Computed values

DFT-r2SCAN gives the (101̄2) face of ThCoP (P6₃/mmc, hexagonal) a molecular CH₄ adsorption energy (DFT, r2SCAN) of -0.23 eV.